First-principles data

compound & space group & functional & high-frequency dielectric constant ε∞ used in the polaron model & static dielectric constant used in the polaron calculation & average energy of the polar LO modes [meV] \\
\hline
hexagonal silicon pyrophosphate & P6_3/m & r²SCAN & 2.51 & 5.8 & 110 \\